Within LDA, a Sn substitutional on P (site 2 of 3) in Nb4AsP3 [No. 8] (+1% biaxial strain in the (001) plane ({101} in the parent tetragonal cell), 1/9 doping) is found to have a unit cell dimension a of 11.90 Å, a lattice constant b of 3.350 Å, a c lattice constant of 6.766 Å, an avg. dopant–NN distance (6 neighbors) of 2.665 Å and a relative change in volume per atom of 1.842 %.